Computed values

surface reaction CH2C(CH)O_ads → CHC(CH)O_ads + H_ads on single-crystal Ru(10-15); r2SCAN+rVV10//rev-vdW-DF2 (remark: the same calculation in rev-vdW-DF2 missed its lab check); intrinsic activation energy of the surface step, from the adsorbed reactant 0.77 eV
surface reaction CH2F2_ads → CHF2_ads + H_ads on single-crystal Ir(211); r2SCAN+rVV10//rev-vdW-DF2 (remark: the same calculation in rev-vdW-DF2 missed its lab check); intrinsic activation energy of the surface step, from the adsorbed reactant 0.27 eV; Ea,app (from the gas-phase reactant) -0.14 eV
the reaction HCHO* → HCO* + H* on Mo(110); RPBE//rev-vdW-DF2; intrinsic activation energy of the surface step, from the adsorbed reactant 0.42 eV; Ea,app (from the gas-phase reactant) -1.15 eV
CCHCHCHC* fragmentation step giving CHCHC* + CHC* on an Rh(211) slab; rev-vdW-DF2 (remark: this method missed its lab check); intrinsic activation energy of the surface step, from the adsorbed reactant 1.17 eV